Calculated properties

1. MgFeCrO4 in P4122: r2SCAN+U rms displacement at 298 K (Mg, c) 0.068 Å, rms displacement at 298 K (Mg, perpendicular to c) 0.067 Å, rms displacement at 298 K (Fe, c) 0.061 Å, rms displacement at 298 K (Fe, perpendicular to c) 0.060 Å, rms displacement at 298 K (Cr, c) 0.055 Å, rms displacement at 298 K (Cr, perpendicular to c) 0.055 Å
2. InZn$_2$SbO$_6$ in R3: DFT (r2SCAN) rms displacement at 298 K (O, c) 0.086 Å, rms displacement at 298 K (O, perpendicular to c) 0.075 Å
3. NaFeF$_3$ (sodium iron trifluoride) in Cmcm: r2SCAN+U rms displacement at 298 K (Na, a) 0.112 Å, rms displacement at 298 K (Na, b) 0.115 Å, rms displacement at 298 K (Na, c) 0.154 Å, rms displacement at 298 K (Fe, a) 0.086 Å, rms displacement at 298 K (Fe, b) 0.094 Å, rms displacement at 298 K (Fe, c) 0.094 Å
4. barium bismuth oxide (BaBi$_2$O$_6$) in P$\bar{3}$1m: DFT (r2SCAN) rms displacement at 298 K (Ba, c) 0.086 Å, rms displacement at 298 K (Ba, perpendicular to c) 0.114 Å, rms displacement at 298 K (Bi, c) 0.098 Å, rms displacement at 298 K (Bi, perpendicular to c) 0.077 Å, rms displacement at 298 K (O, c) 0.114 Å, rms displacement at 298 K (O, perpendicular to c) 0.110 Å
5. CdI2-type vanadium dichloride in P$\bar{3}$m1: r2SCAN+U+rVV10 rms displacement at 298 K (V, c) 0.115 Å, rms displacement at 298 K (V, perpendicular to c) 0.096 Å, rms displacement at 298 K (Cl, c) 0.113 Å, rms displacement at 298 K (Cl, perpendicular to c) 0.106 Å
6. Cu$_2$SrBaS$_2$F$_2$ in P4mm: DFT (r2SCAN) rms displacement at 298 K (Ba, c) 0.093 Å, rms displacement at 298 K (Ba, perpendicular to c) 0.086 Å, rms displacement at 298 K (Sr, c) 0.092 Å, rms displacement at 298 K (Sr, perpendicular to c) 0.091 Å, rms displacement at 298 K (Cu, c) 0.130 Å, rms displacement at 298 K (Cu, perpendicular to c) 0.158 Å
7. Rb$_2$Ni(SO$_4$)$_2$·6H$_2$O in P2$_1$/c: r2SCAN+U rms displacement at 298 K (Rb, a) 0.165 Å, rms displacement at 298 K (Rb, b) 0.161 Å, rms displacement at 298 K (Rb, c) 0.160 Å, rms displacement at 298 K (Ni, a) 0.122 Å, rms displacement at 298 K (Ni, b) 0.123 Å, rms displacement at 298 K (Ni, c) 0.116 Å
8. Mn3Nb6O11 in P-3m1: r2SCAN+U rms displacement at 298 K (Mn, c) 0.066 Å, rms displacement at 298 K (Mn, perpendicular to c) 0.080 Å, rms displacement at 298 K (Nb, c) 0.055 Å, rms displacement at 298 K (Nb, perpendicular to c) 0.054 Å, rms displacement at 298 K (O, c) 0.072 Å, rms displacement at 298 K (O, perpendicular to c) 0.073 Å